Simulation summary

Task: estimate the RPBE//r2SCAN+rVV10 result for the reaction 1/2 Br2(g) → Br(surface) on initially bare Ir(100), after adsorbing 10.2 Br per nm² (1.18 nm² cell) (remark: r2SCAN+rVV10 missed its lab check).
Answer: mean reaction energy (from zero up to this coverage) -0.81 eV and mean reaction energy (from 6.8 per nm² up to this coverage) 0.34 eV

Q: What does r2SCAN+rVV10 give for a slab of hexagonal wurtzite Al0.67Sc0.33N(0001) in contact on both sides with the (0001) surface of short-circuited ruthenium electrodes (8 cation planes thick, ordered alloy with zigzag chains of the rarer cation, hcp Ru strained to fit the film, abrupt single-domain model, with 1/3 N added for each outermost cation at its top interface, polarized toward the top interface, planes counted from the interface that the polarization points away from) (remark: not checked against measurements)?
A: The mean cation Bader charge in cation plane 7 is 2.23 e and the mean cation Bader charge in cation plane 8 is 2.16 e.

Task: estimate the HISS + one-dimensional multiphonon theory with HSE06 coupling result for the B-Ca pair (B_Ga–Ca_Ga) in wurtzite gallium nitride (M_tot = 1 μ_B at q = 0, M_tot = 0 μ_B at q = -1) (remark: such values missed their lab check badly, and real capture can be far faster).
Answer: direct multiphonon capture cross-section at 300 K (electron capture at charge 0) 2.7e-24 cm² and direct multiphonon capture cross-section at 300 K (hole capture at charge -1) 6.5e-15 cm²

Task: estimate the r2SCAN+rVV10 result for the band of the Al-O stretch of O bonded to Al and Hf (mixed with the symmetric N-C stretch of CH3 bonded to N; Hf-O stretch of O bonded to Al and Hf; one mode per cell) at the reacting site after the step Al-O-H* + Hf(NMe2)4 → Al-O-Hf(NMe2)3* + HNMe2 (earlier: AlMe3 monomer binds at O-H and loses Me as CH4, then H2O replaces the grafted group's Me with OH, releasing CH4 (twice)) on low-cristobalite SiO2(101) (single-silanol coverage: 4.9 nm⁻²) (1.6 nm² per periodic cell) (remark: such values missed their lab check in r2SCAN+rVV10; the product may have lower forms).
Answer: harmonic wavenumber 953 cm-1

Task: estimate the rev-vdW-DF2 result for atomic H adsorbed on Si-terminated tetragonal MoSi2(112) precovered with 7.3 H per nm² (slab cell with a surface area of 1.65 nm²) (remark: this method missed its lab check on clean surfaces; the clean surface's cell may differ in width).
Answer: change in adsorption energy from the clean surface (positive if weaker) 0.23 eV

Task: estimate the r2SCAN+rVV10 result for a free-standing Hf0.5Zr0.5O2 slab (parent phase: monoclinic P21/c, orientation: (001), cation layers: 6) (Hf and Zr alternating by plane, 2×1 in-plane cell, bare surfaces, substitutional Sc on Hf (2) and O vacancies (1) per 53 Å² cell, dopants in the subsurface cation layer at the face with the lower undoped vacuum level) (remark: not checked against measurements).
Answer: mean effective coordination number of Sc 5.6, mean bond length of Sc 2.106 Å, mean Bader charge of Sc 2.09 e, shortest distance from Sc to Sc 3.39 Å, shortest distance from Sc to O vacancy 2.24 Å and mean change in the bond vectors far from the dopants 0.04 Å

Task: estimate the r2SCAN-D4/SMD//B3LYP-D4 result for Hf–O bond scission in Hf(OH)3-OHf(OH)3, a molecular model of HfO2, via acidic hydrolysis with H3O⁺ in water (hydrolysis in 1 M etchant with 4 extra explicit solvent waters) (remark: this method missed its lab check; includes the metal's uptake of water; the metal may hold too few waters; forms with a further bridge, which can be much lower, were left out).
Answer: Gibbs energy of the reactant complex relative to the separated reactants (25 °C) -138.8 kJ/mol, Gibbs energy of the transition state relative to the separated reactants (Hf-O breaks, 25 °C) -85.7 kJ/mol and Gibbs energy of the product complex relative to the separated reactants (25 °C) -120.5 kJ/mol

Task: estimate the r2SCAN with semicore states result for an In atom (bonded to 5 O at 2.05 to 2.21 Å) in a-In-Zn-O (cation ratio In:Zn = 5:1) (non-defective cell, melt-quench realization 7) (remark: such values missed their lab check, which had only other elements; a learned potential made the glass; the sign means little, as η is near 1).
Answer: quadrupole coupling C_Q of ¹¹⁵In -142 MHz

Q: What does DD-r2SCAN give for a H interstitial defect in hexagonal boron nitride (M_tot = 0 μ_B at q = +1, M_tot = 1 μ_B at q = 0) (remark: one charge is never the lowest (negative U); such values missed their lab check)?
A: The emission width at 0 K (hole capture at charge 0) is 0.53 eV.

Task: estimate the HSE06 on r2SCAN geometries result for a Ga atom (neighbours O at 1.84, 1.85 and 1.85 Å; H at 1.56 Å; nearest metal Ga at 2.96 Å; 1.56 Å from the defect) at interstitial H (charge -1; as H on metal; nearest metals Ga at 1.6 Å, Zn at 1.8 Å, Ga at 3.1 Å, In at 3.2 Å and Ga at 3.3 Å) in a-InGaZnO (In:Ga:Zn = 1:3:2) (remark: such values missed their lab check; a learned potential made the glass; usually not the lowest form at this charge; the sign means little, as η is near 1).
Answer: quadrupole coupling C_Q of ⁷¹Ga 22.7 MHz and field-gradient asymmetry η 0.92

Q: What does HSE06 ΔSCF on r2SCAN+rVV10 geometries give for a Cl atom (bonded to Hf of the surface; accepting an H bond from N) of reacted Cl2 (split into Cl (on Hf) and Cl (on N)) on amine-functionalized monoclinic HfO2(001) bearing 3.8 bridging NH2 and 3.8 bridging OH groups per square nanometer (at a coverage of 0.95/nm²) (remark: its lab check passed, but had no case like this; the surface is metastable, as it has a lower form; other products may be lower)?
A: The core-level Cl 2p3/2 binding energy (from the vacuum level of the adsorbate-free surface, calibrated to one measured line) is 202.16 eV.

Task: estimate the r2SCAN+rVV10 result for the reaction W-O + NH3 → W-NH2 + H-O of one molecule with one W-O bond in WO3 with an amorphous structure (at one 1.69 Å bond picked as typical, with the attacked W bonded to 6 O, and the leaving O to 1 W, before the molecule comes) (remark: a learned potential made the glass; its cells are open ones, with large voids).
Answer: Bader charge of the attacked W 2.97 e and Bader charge of the leaving O -0.80 e

Q: What does DFT-r2SCAN give for Ru substituting for Cu at the coincidence interface of Al-terminated θ-CuAl2(001) with N-terminated WC-type TaN(0001) (one solute atom per 1.08 nm², matched at 3:15 surface cells, rotated by 15°, TaN strained by 0.1% and -3.7%) (remark: not checked against measurements; an idealized interface, with no sites tried inside the TaN; the fracture surfaces are metastable; the conductor would break within itself first)?
A: The free-surface segregation energy from a substitutional site in bulk CuAl2 (negative if bound) (solute on the CuAl2 fracture surface) is -0.68 eV.

Task: estimate the r2SCAN with semicore states result for an O atom (bonded to 1 Ga and 3 Zn at 1.86 to 2.06 Å) in a-InGaZnO (In:Ga:Zn = 3:1:1) (non-defective cell, melt-quench realization 5) (remark: such values missed their lab check; a learned potential made the glass).
Answer: quadrupole coupling C_Q of ¹⁷O -2.96 MHz

Task: estimate the DFT-r2SCAN result for interstitial Ti (Ti_i) diffusion in cubic gallium phosphide (path: the lowest for long-range travel, charge +1) (remark: not checked against measurements).
Answer: migration barrier at a hydrostatic volume change of -1.5% 1.853 eV, migration barrier at a hydrostatic volume change of +1.5% 1.685 eV, migration barrier at -2% biaxial strain in the (001) plane in the most favourable orientation 1.870 eV, migration barrier at +2% biaxial strain in the (001) plane in the most favourable orientation 1.596 eV, migration barrier at -1% strain under uniaxial stress along [110] in the most favourable orientation 1.761 eV and migration barrier at +1% strain under uniaxial stress along [110] in the most favourable orientation 1.705 eV

Q: What does B2GP-PLYP-D3(BJ)//ωB97X-D3(BJ) give for gaseous Ga(NH2)(NHtBu)2 (name: amidobis(tert-butylamido)gallium)?
A: The vertical ionization energy is 8.05 eV.

Task: estimate the harmonic transition-state theory on rev-vdW-DF2 result for the reaction Rh(cod)(Cp)* → Rh(cyclo[CCHCHCHCH])(cod)* + H* on Rh(111) precovered with 7.6 O per nm² (1.57 nm² cell, cod: 1,5-cyclooctadiene) (remark: this method missed its lab check on clean surfaces' barriers; the layer has a lower arrangement that the search missed; the layer rearranges into a higher form than its reference, and a lower one may exist; the search may have missed a lower arrangement of the layer; any barrier to entering the layer is left out; may be too fast, as any rise to the separated fragments isn't counted).
Answer: log10 of the reaction probability per collision from the gas (300 °C, if the layer doesn't block it) 0.0

Task: estimate the G0W0@r2SCAN + r2SCAN+rVV10 relaxation energies result for Sb incorporated on the Te sublattice in cubic ordered Mg0.75Cd0.25Te (P-43m) (alloy with an ordered atomic arrangement) (remark: spin-orbit coupling matters here, and is left out; the host's gap may be too narrow; not converged with the cell's size; not checked against measurements).
Answer: transition level above valence band (0/-1) 1.25 eV

Q: What does PBEsol at r2SCAN's lattice give for a native P interstitial in zinc-blende indium phosphide (charge -1, C2 symmetry, local vibrational mode: the 3rd highest of 4 found about its light atoms, in a phonon gap) (remark: its lab check passed, but had no case like this; may depend on the cell's size and k-points)?
A: The harmonic wavenumber is 256 cm-1.

Q: What does DFT-r2SCAN give for an H atom (neighbours Ga at 1.68 Å (which has 3 O), Ga at 1.79 Å (3 O); nearest O at 2.64 and 2.69 Å) at an O vacancy holding one H (charge +1; as H on metal; the missing O was bonded to 2 In and 2 Ga; nearest metals Ga at 1.8 Å, Ga at 2.1 Å, In at 2.5 Å, In at 2.6 Å and In at 3.6 Å) in amorphous In-Ga-Zn oxide (In:Ga:Zn = 3:2:1) (remark: such values missed their lab check, which had only other elements; a learned potential made the glass)?
A: The quadrupole coupling C_Q of ²H is 0.051 MHz and the field-gradient asymmetry η is 0.68.

Q: What does ωB97M-V/SMD//B3LYP-D4 give for the aqueous cleavage of the Si-Si bond of Si(NH2)3-SiH3 (a cluster model of silicon-rich nitride) by F⁻ (explicit solvation by 3 further H2O, 1 mol dm⁻³ etchant, by an associative mechanism) (remark: this method missed its lab check)?
A: The Gibbs energy of the product complex relative to the separated reactants (25 °C) is -72.0 kJ/mol.

Task: estimate the B3LYP-D4/C-PCM result for INT1 for the aqueous OH⁻ cleavage of Si-Si in SiH2(SiH3)-SiH3 (cluster model of silicon) (1 further explicit water, etchant at 1 mol/L, associative path; at this point: adduct).
Answer: Si-Si distance (bond to the leaving group) 2.345 Å, Si-O distance (new bond) 1.823 Å and angle between the new bond and the bond to the leaving group 98 degrees

Task: estimate the HSE06 ΔSCF result for a Zn atom (bonded to 2 O at 2.00 to 2.15 Å and 1 Al at 2.77 Å; 1.2 Å from the defect's centre; 0.6 Å into the amorphous InGaZn4O7 from the interface) at an O vacancy (charge 0; 0.1 Å into the amorphous Al2O3 from the interface) in a stack of all-amorphous Al2O3-on-InGaZn4O7 stack (remark: atoms' shifts narrowly missed their lab check; one small model of the interface; includes a wider rearrangement of the stack).
Answer: core-level Zn 2p binding-energy shift (relative to the mean line inside the amorphous InGaZn4O7 without the defect) 0.01 eV

Task: estimate the LAK on r2SCAN geometries result for an O atom (bonded to 3 Ga; 2.75 Å from the defect) at an O vacancy (charge 0; the missing O was bonded to 2 In and 1 Ga; nearest metals In at 1.5 Å, Ga at 1.7 Å, Zn at 2.5 Å, In at 2.7 Å and Ga at 3.0 Å) in InGaZnO4 in a low-density amorphous state at 4.75 g/cm³ (remark: such values missed their lab check; a learned potential made the glass; includes a lasting rearrangement of the glass).
Answer: quadrupole coupling C_Q of ¹⁷O 4.96 MHz

Q: What does RPBE//r2SCAN+rVV10 give for the etch step (*N)2(*NH)SiCl + HCl(g) → (*N)(*NH)SiCl2 + *NH (HCl breaking the Si-N back bond (to *N)) on β-Si3N4(0001) with 6.0 NH2 and 6.0 NH per nm² (1.50 nm² cell) (remark: not checked against measurements; a proton is already shared or passed in the adsorbed state)?
A: The adsorption energy before reaction (negative if bound) is -0.61 eV.

Task: estimate the r2SCAN ΔSCF on r2SCAN+rVV10 geometries result for a Zr atom (in C7H12NOZr; bonded to O, N and 5 C, and to O of the surface) of the adsorbed product of the step O-Zr(C5H5)(NMe2)2* + H2O → O-Zr(C5H5)(NMe2)(OH)* + HNMe2 (earlier: ZrCp(NMe2)3 binds at O-H and loses NMe2 as HNMe2) on Ta2O5 (amorphous, 4.7 surface OH per nm²) (at a coverage of 0.79/nm²) (remark: its lab check passed, but had no case like this; one small patch, and a learned potential made the glass; the surface is metastable, as it has a lower form; its calibration, in a metal, may not carry over; the product may have lower forms; less sure for a transition metal in a compound).
Answer: core-level Zr 3d5/2 binding energy (from the vacuum level of the adsorbate-free surface, calibrated to one measured line) 185.86 eV

Q: What does r2SCAN+rVV10 give for AlN(0001) at 3 F per 4 top-layer Al, in which 3.0 N atoms per nm² have each been replaced by 3 F (1.00 nm² slab cell) (remark: a rebuilt layer, which a real surface needn't reach; the polar slab has an unscreened field)?
A: The number of broken back bonds in the cell is 2.

Task: estimate the HSE06 band edges on the r2SCAN+rVV10 line-up result for a shorted MIM capacitor with a wurtzite Al0.67Sc0.33N(0001) dielectric and Mo(110) electrodes (8 cation planes thick, ordered alloy with zigzag chains of the rarer cation, bcc Mo strained to fit the film, abrupt single-domain model, with Nb in place of the metal of the electrode's first plane at its top interface, polarized toward the top interface) (remark: this method missed its lab check).
Answer: electron barrier (interface that the polarization points away from) 1.39 eV, electron barrier (interface that the polarization points toward) 1.71 eV, hole barrier (interface that the polarization points away from) 2.86 eV and hole barrier (interface that the polarization points toward) 2.54 eV

Q: What does optB88-vdW//rev-vdW-DF2 give for Cl loss from adsorbed NiCl2 to give NiCl* and Cl* on the Ni/Si termination of NiSi(111) after preadsorption of 5.2 I atoms nm⁻² (slab cell with a surface area of 1.16 nm²) (remark: this method puts whole depositions too far uphill; the layer rearranges into a higher form than its reference, and a lower one may exist; it may split as it lands)?
A: The reaction energy (each species adsorbed separately) is -0.62 eV.

Q: What does HSE06 on r2SCAN geometries give for an O atom (bonded to 1 In and 2 Zn; 3.01 Å from the defect) at an O vacancy (charge 0; the missing O was bonded to 2 In and 2 Zn; nearest metals In at 1.7 Å, Zn at 2.1 Å, Zn at 2.4 Å, In at 2.6 Å and Zn at 3.2 Å) in a-In-Zn-O (cation ratio In:Zn = 1:2) (remark: such values missed their lab check; a learned potential made the glass; it may ionize in a larger cell)?
A: The quadrupole coupling C_Q of ¹⁷O is 4.98 MHz.

Task: estimate the HSE06 on r2SCAN geometries result for a Zn atom (bonded to 4 O; 2.49 Å from the defect) at interstitial H (charge +1; as a hydroxyl; nearest metals Zn at 2.3 Å, Zn at 2.5 Å, Zn at 2.5 Å, Zn at 2.5 Å and In at 2.6 Å) in a-In-Zn-O (cation ratio In:Zn = 1:3) (remark: such values missed their lab check; a learned potential made the glass).
Answer: quadrupole coupling C_Q of ⁶⁷Zn -16.0 MHz

Task: estimate the binary-encounter-Bethe (BEB) theory on Hartree-Fock orbitals with an ωB97M-V threshold result for gaseous P(SMe)3 (name: tris(methanethiolato)phosphine) (remark: not checked against measurements).
Answer: electron energy at the peak of the ionization cross section 65 eV